Simulation summary

A two-dimensional structure of NbSSe was studied in DFT-LDA, where its formation energy equals -1.0 eV/atom. MoHfCN (P3̄m1) (superlattice with 2/2 periodicity) was studied in PET-OMAD-S (machine-learned potential), where its formation energy equals -0.6 eV/atom. A two-dimensional structure of Ga₂TeSe was studied in rev-vdW-DF2, where its formation energy equals -0.4 eV/atom. Within MACE-MPA-0 (machine-learned potential), Mn2SbAs (P-3m1) (2 + 2 superlattice) is found to have a formation energy of -0.2 eV/atom.